Simulation summary

Calculations on In2Pb2O5 in #71 with evGW0@PBEsol yield a calculated direct band gap of 2.440 eV. With r2SCAN+rVV10, we obtain for Li5HCl4 in #139 a calculated E_g of 5.30 eV. With LDA, we obtain for monogermane in #51 (remark: doubtful) a RI at 589 nm of 1.411. Calculations on PtNbS2Se2 in #6 (at 2 GPa) with LDA yield a calculated E_g of 0.00 eV.